| Compound | Space group | System | Method | Remark | Result |
|---|---|---|---|---|---|
| monoclinic hafnium dioxide | - | In replacing Hf complexed with Zr replacing Hf, charge +1, spin 1, about C1 symmetry, nucleus: O with 2 Hf at 2.07 to 2.10 Å and 1 In at 2.08 Å, 2.77 Å from the atom with the most spin | HSE06 | - | a_iso(¹⁷O) -6.84 MHz; A_dip(¹⁷O) (A∥ = A_iso + 2A_dip) 3.14 MHz; eQV_zz/h at the ¹⁷O nucleus -2.87 MHz; quadrupolar asymmetry parameter ηQ 0.53; Voronoi spin population of the atom 0.069 electrons; s-orbital spin population in the atom's PAW sphere 0.002 electrons |
| cyclo[C(CH2CH3)(SiCl2)CHCHCHCH]* on Co/Si-terminated CoSi2(110) | - | - | r2SCAN+rVV10//rev-vdW-DF2 | the same calculation in rev-vdW-DF2 missed its lab check | formation energy relative to CH4(g), SiH4(g), HCl(g) and H2(g) 4.09 eV |
| F diffusion along the coincidence interface of Rh(111) with two sheets of graphene | - | matched at 13:16 surface cells, rotated by 13.9°, graphene strained by -1.6% and -1.6% | r2SCAN+rVV10 | the same calculation in r2SCAN missed its lab check; an idealized interface | energy difference between substitutional F and the most stable state of F there 0.76 eV; relative energy of interstitial F, referenced to the most stable F state there 0.00 eV |
| anatase (titanium(IV) oxide) | - | Co replacing Ti, charge -2, spin 3/2, about C2 symmetry, nucleus: O with 2 Ti at 1.83 to 1.92 Å and 1 Co at 2.02 Å, 2.02 Å from the atom with the most spin, mean of 2 alike | HSE06 | - | ¹⁷O principal hyperfine coupling constant (smallest in magnitude) -11.9 MHz; oxygen-17 hyperfine interaction tensor eigenvalue with the middle absolute value -13.2 MHz; ¹⁷O A-tensor eigenvalue of largest magnitude -17.4 MHz; core-polarisation term of the isotropic ¹⁷O HFCC 0.99 MHz |
| CH3CH2OH(ads) → CH3CH2O(ads) + H(ads) on Ru(0001) with 0.6 nm⁻² of preadsorbed para-cymene | - | 1.59 nm² cell, cymene: p-cymene | harmonic transition-state theory on rev-vdW-DF2 | this method missed its lab check on clean surfaces' barriers | log10 of the forward rate constant in s⁻¹ at 200 °C 9.7; log10 of the forward rate constant in s⁻¹ at 300 °C 10.3; log10 of the forward rate constant in s⁻¹ at 400 °C 10.7; 300 °C reverse rate constant per site at unit coverages, log10(k/s⁻¹) 3.6 |
| cubic yttrium(III) oxide | Ia-3, cubic | Mn replacing Y, on the Y site with 6 O neighbours at a mean 2.28 Å, net spin 3 μB at charge +1 and 4 μB at charge 0 | HSE06 | such values missed their lab check | free-to-bound emission linewidth at 0 K (electron capture in charge state +1) 0.59 eV |
| tungsten monocarbide | P-6m2, hexagonal | unsupported Ø 1.49 nm nanowire with [10-10] axial orientation, made, 84 atoms per repeat, as W42C42 | RPBE on rescaled r2SCAN geometries | this method missed its lab check on elements' work functions | WF 4.19 eV |
| copper | Fm-3m, cubic | Br interstitial defect, another low site, Br next to 7 Cu, 1.57 Å from the nearest ideal Cu site | r2SCAN | - | q_Bader(Br) -0.46 e; Bader atomic volume of bromine 15.8 Å³ |
| exchange reaction TiH3I(g) + AlH3(g) → TiH4(g) + AlH2I(g) | - | - | ωB97X-D3(BJ) | - | length of the newly formed Ti–H bond in the first product 1.69 Å; Mayer bond order of the new Ti-H bond in the first product 0.97; Hirshfeld charge of Ti in the first product 0.57 e; length of the newly formed Al–I bond in the second product 2.45 Å; Mayer bond index for the Al-I bond formed in the second product 1.20; charge on the aluminum centre in the second product by Hirshfeld partitioning 0.46 e |
| clean (100) surface of TiN | - | Ti atom (bonded to 4 Br, and to N of the surface) of intact adsorbed TiBr4, coverage 0.86 per nm² | r2SCAN on r2SCAN+rVV10 geometries | - | atoms-in-molecules (AIM) charge on Ti in the ground state 1.66 e; Ti Bader charge (core-hole state, incl. hole charge) 1.30 e; Bader electrons gained by the adsorbate upon core-hole creation (overestimates the charge transfer) 1.27 |
| dissociation of adsorbed Al(acac)(CH3)2 into adsorbed Al(acac)(CH3) and CH3 on Mo(321) | - | acac: acetylacetonate | rev-vdW-DF2 | - | stretched Al-C bond length in the TS geometry (bond breaking) 2.73 Å; imaginary frequency of the transition state (magnitude, rigid slab) 177 cm-1; Q_ads^TS (Bader, net) -1.10 e; ZPE correction to Ea,fwd -0.05 eV |
| diamond cubic elemental silicon | - | substitutional Sb complexed with substitutional Te, in its lowest form at each charge | r2SCAN | the pair may not be bound | minimum principal component of the elastic dipole tensor, charge state +2, Fermi level at the valence band maximum (positive for expansion) 14.2 eV; middle eigenvalue of the elastic dipole tensor, charge state +2, EF at the valence band maximum (positive for lattice expansion) 14.2 eV; maximum eigenvalue of the elastic dipole tensor Pij for q = +2 and EF = E_VBM (positive = expansive) 18.7 eV |